Computed values

## SrCaMgSbAs (space group Cmc21, #36)
r²SCAN+rVV10 results
average Sr Bader charge: 1.44 e
average Ca Bader charge: 1.38 e
average Mg Bader charge: 1.54 e
average Sb Bader charge: -2.17 e
average As Bader charge: -2.18 e

## Zr3Rh2PtAl3 (space group P-62m)
r2SCAN results
CIELAB lightness L*: 80
a* (CIELAB colour): 0.00
CIELAB b*: 4
chroma in the CIE L*a*b* colour space: 4

## La2Ru2Ge (space group C2/c)
r2SCAN results
mean ε2 over 800–2500 nm (interband only, no Drude term): 39

## Na2LiPdF6 (space group P21/c)
r2SCAN results
local magnetic moment on Pd: 0.61 μB

## Rb2CrCl2F4 (space group I4/mmm, #139)
r²SCAN+U results
magnetic moment: 0.00 μ_B/atom

## Cs2CdVBr6 (space group Fm-3m, #225)
r²SCAN+U+rVV10 results
d_NN(V–Br): 2.66 angstrom
d_NN(Cd–Br): 2.75 angstrom
d_NN(Cs–Br): 3.82 angstrom

## Sc3Rh2In (space group P4/mmm, #123)
r2SCAN results
unscreened intraband plasma energy: 3.93 eV
minimum unscreened plasma energy over polarizations: 3.44 eV
energy of the lowest plasmon mode: 11.89 eV
solar energy absorption of an opaque layer: 45 %
daylight transmittance of a 10 nm film: 33 %
width of the photon-energy range with hyperbolic dispersion: 0.00 eV

## CaIn2HfO6 (space group R3, #146)
r2SCAN results
modulus of rigidity: 63.4 GPa
E: 168 GPa
Poisson ratio: 0.32
mass density: 6.90 g/cm3
incompressibility K: 156 GPa
universal elastic anisotropy (A_U): 0.19

## KMgPuCl6 (space group P-31c)
r²SCAN+rVV10 results
d_NN(Mg–Cl): 2.51 angstrom
d_NN(Pu–Cl): 2.73 angstrom
d_NN(K–Cl): 3.08 angstrom

## Sr3MgIn2 (space group P4/mmm)
r2SCAN results
modulus of rigidity: 16.9 GPa
E: 41.8 GPa
Poisson ratio: 0.24
mass density: 4.15 g/cm3
incompressibility K: 27.0 GPa
universal elastic anisotropy (A_U): 2.3

## K2CaMgF6 (space group P4/mmm, #123)
r2SCAN results
m_n* parallel to the (001) plane: 0.54 m_e
electron effective mass along [001]: 0.55 m_e

## Mg3Pt4Al (space group P4/mmm)
r2SCAN results
EFG tensor eigenvalue V_zz for Al: -0.35 ×10²¹ V/m²
(V_xx − V_yy)/V_zz at the Al site: 0.00
Al NQCC (absolute value): 1.24 MHz
position of the highest-frequency peak in the aluminum NQR spectrum: 0.372 MHz